## β-trigermanium tetranitride (P63/m, #176), neutral vacant Ge site (Vac_Ge), 28 atoms per supercell
DFT (PBEsol) results
mean outward shift of the defect site's first shell of neighbours: 0.022 Å
largest shift of a host atom: 0.238 Å

## SnSi4Ge5 (Cm), neutral Ge vacancy (site 3 of 5), 30-atom cell
DFT (PBE) results
mean outward shift of the defect site's first shell of neighbours: -0.504 Å
largest shift of a host atom: 1.945 Å

## Ga4As3Sb (R3m, #160), neutral As antisite on the Sb site (As_Sb), 32 atoms per supercell
DFT (PBE) results
mean outward shift of the defect site's first shell of neighbours: -0.110 Å
largest shift of a host atom: 0.124 Å

## α-cristobalite SiO2 (P41212), neutral Si vacancy, 24-atom cell
DFT (PBEsol) results
mean outward shift of the defect site's first shell of neighbours: -0.208 Å
largest shift of a host atom: 0.562 Å

## RuRhAgAl (F-43m, #216), neutral Al antisite on the Ru site (Al_Ru), 32 atoms per supercell
DFT (r2SCAN) results
mean outward shift of the defect site's first shell of neighbours: 0.029 Å
largest shift of a host atom: 0.147 Å

## Hf3ZrO8 (I-42m, #121), neutral vacant Hf site (Vac_Hf) (site 1 of 2), 24 atoms per supercell
DFT (PBEsol) results
mean outward shift of the defect site's first shell of neighbours: 0.274 Å
largest shift of a host atom: 0.360 Å

## Mo4S3Se3Te2 (P3m1, #156), neutral Te antisite on the Se site (Te_Se) (site 1 of 3), 36 atoms per supercell
PBE+D3(BJ) results
mean outward shift of the defect site's first shell of neighbours: 0.064 Å
largest shift of a host atom: 0.073 Å

## MgZn2O3 (R3, #146), neutral vacant O site (Vac_O) (site 1 of 4), 24 atoms per supercell
DFT (r2SCAN) results
mean outward shift of the defect site's first shell of neighbours: -0.134 Å
largest shift of a host atom: 0.198 Å

## MgAg2 (Cmcm, #63), neutral Ag antisite on the Mg site (Ag_Mg), 36 atoms per supercell
DFT (PBEsol) results
mean outward shift of the defect site's first shell of neighbours: -0.012 Å
largest shift of a host atom: 0.080 Å

## ScInN2 (R-3m, #166), neutral Sc antisite on the In site (Sc_In), 28 atoms per supercell
DFT (r2SCAN) results
mean outward shift of the defect site's first shell of neighbours: -0.045 Å
largest shift of a host atom: 0.051 Å

## molybdenum mononitride (P63/mmc, #194), neutral vacant N site (Vac_N), 32 atoms per supercell
DFT (PBEsol) results
mean outward shift of the defect site's first shell of neighbours: -0.002 Å
largest shift of a host atom: 0.056 Å

## Y2AlSi2 (C2/m, #12), neutral vacant Y site (Vac_Y), +1.5% biaxial strain in the (001) plane, 35-atom supercell
DFT (PBEsol) results
mean outward shift of the defect site's first shell of neighbours: -0.009 Å
largest shift of a host atom: 0.130 Å

## HfSn3S8 (Cm, #8), neutral vacant S site (Vac_S) (site 8 of 8), 24 atoms per supercell
r2SCAN+D3(BJ) results
mean outward shift of the defect site's first shell of neighbours: 0.026 Å
largest shift of a host atom: 0.593 Å

## MoSSe (P3m1, #156), neutral vacant Se site (Vac_Se) (site 3 of 4), 36 atoms per supercell
PBE+D3(BJ) results
mean outward shift of the defect site's first shell of neighbours: -0.029 Å
largest shift of a host atom: 0.035 Å

## Ga2AlAs3 (P-4m2, #115), neutral vacant As site (Vac_As) (site 3 of 3), 24 atoms per supercell
DFT (PBEsol) results
mean outward shift of the defect site's first shell of neighbours: -0.169 Å
largest shift of a host atom: 1.009 Å

## Si5C3Ge2 (Cm, #8), neutral vacant Si site (Vac_Si) (site 2 of 3), 30 atoms per supercell
DFT (PBEsol) results
mean outward shift of the defect site's first shell of neighbours: 0.052 Å
largest shift of a host atom: 1.903 Å